Task: estimate the B2GP-PLYP-D3(BJ)//ωB97X-D3(BJ) result for gaseous Cu(MeCp)2⁺ (triplet, cation of: bis(methylcyclopentadienyl)copper) (remark: a ground state's spin is unsure).
Answer: singlet–triplet electronic energy gap (ES − ET) -0.20 eV

Task: estimate the ωB97M-V//ωB97X-D3(BJ) result for gaseous VH(NHMe)3⁻ (triplet, anion of: hydridotris(methylamido)vanadium) (remark: the singlet is spin-contaminated, so the true gap is probably about twice this).
Answer: singlet–triplet electronic energy gap (ES − ET) 0.50 eV